Calculations on tetragonal Sn2LaKO6 (I-42m) with MACE-MPA-0 (machine-learned potential) yield a cell volume per atom of 14 Å³/atom.
Calculations on Zr2Ta3 (R-3m) with EAM (force field) yield a cell volume per atom of 20 Å³/atom.